DFT results

HSE06 run on Nb₂AsS₁₀ in P2₁2₁2, orthorhombic finished: HSE06 hole DOS mass = 5.82 mₑ, N_v*K* for holes (HSE06) = 2.8, smallest principal hole effective mass (HSE06) = 1.52 mₑ, smallest HSE06-calculated vertical energy distance from the hole band to the next band near the VB edge = 0.00 eV, assured valence-band Fermi surface complexity factor N_v*K* from HSE06 = 2.7, assured valence-band density of states effective mass at the HSE06 level = 4.61 mₑ
HSE06 with spin-orbit coupling where it matters, at 300 K run on Ca2AgTaO6 in P21/m finished: HSE06 hole DOS mass = 3.75 mₑ
HSE06 run on chalcopyrite MgSnAs₂ finished: HSE06 hole DOS mass = 0.46 mₑ, N_v*K* for holes (HSE06) = 0.9, smallest principal hole effective mass (HSE06) = 0.40 mₑ, HSE06-calculated hole mass m_h along the highest-mass direction = 0.58 mₑ, smallest HSE06-calculated vertical energy distance from the hole band to the next band near the VB edge = 0.01 eV, assured valence-band Fermi surface complexity factor N_v*K* from HSE06 = 0.9
HSE06 with spin-orbit coupling where it matters, at 300 K run on chalcopyrite CdSiAs₂ finished: HSE06 hole DOS mass = 0.29 mₑ
HSE06 with spin-orbit coupling where it matters, at 300 K run on Ruddlesden-Popper Ba₂ZrS₄ finished: HSE06 hole DOS mass = 2.05 mₑ, HSE06 electron DOS mass = 0.94 mₑ
HSE06 run on Ca3N2 in P-3m1 finished: HSE06 hole DOS mass = 10.03 mₑ, N_v*K* for holes (HSE06) = 7.2, smallest principal hole effective mass (HSE06) = 2.43 mₑ, HSE06-calculated hole mass m_h along the highest-mass direction = 3.46 mₑ, smallest HSE06-calculated vertical energy distance from the hole band to the next band near the VB edge = 0.04 eV, assured valence-band Fermi surface complexity factor N_v*K* from HSE06 = 4.4
HSE06 with spin-orbit coupling where it matters, at 300 K run on 2H-WTe2 in P63/mmc, carriers: holes finished: HSE06 hole DOS mass = 0.87 mₑ
HSE06 with spin-orbit coupling where it matters, at 300 K run on orthorhombic ZnSnN₂ in Pna2₁, orthorhombic, carriers: holes finished: HSE06 hole DOS mass = 1.55 mₑ
HSE06 run on wurtzite GaN in P63mc finished: HSE06 hole DOS mass = 2.36 mₑ, N_v*K* for holes (HSE06) = 2.1, smallest principal hole effective mass (HSE06) = 1.42 mₑ, HSE06-calculated hole mass m_h along the highest-mass direction = 1.52 mₑ, smallest HSE06-calculated vertical energy distance from the hole band to the next band near the VB edge = 0.00 eV, assured valence-band Fermi surface complexity factor N_v*K* from HSE06 = 2.1
HSE06 with spin-orbit coupling where it matters, at 300 K run on CaSc2O4 in Cmce finished: HSE06 hole DOS mass = 5.51 mₑ
HSE06 with spin-orbit coupling where it matters, at 300 K run on Ag3VO4 in C2/c finished: HSE06 hole DOS mass = 2.37 mₑ, HSE06 electron DOS mass = 2.54 mₑ
HSE06 with spin-orbit coupling where it matters, at 300 K run on Sr₂Zn₃As₂O₂ in I4/mmm, tetragonal finished: HSE06 hole DOS mass = 0.78 mₑ
HSE06 with spin-orbit coupling where it matters, at 300 K run on InGeSe in R-3m, rhombohedral finished: HSE06 hole DOS mass = 0.42 mₑ
HSE06 with spin-orbit coupling where it matters, at 300 K run on CuHg₂InSe₄ in Cm, monoclinic finished: HSE06 hole DOS mass = 0.55 mₑ
HSE06 with spin-orbit coupling where it matters, at 300 K run on Cd₄ZnS₅ in Cmc2₁, orthorhombic, carriers: holes finished: HSE06 hole DOS mass = 1.29 mₑ
HSE06 with spin-orbit coupling where it matters, at 300 K run on chalcopyrite AgAlS₂ in I-42d, tetragonal finished: HSE06 hole DOS mass = 5.95 mₑ